DFT results

Os (P63/mmc), dissolved La
functional: optB86b-vdW on r2SCAN geometries
remark: the same calculation in r2SCAN missed its lab check on differences between solutes; may not be converged with the cell's size; this route is in doubt
Q_vac (equilibrium, from the most stable site): 4.73 eV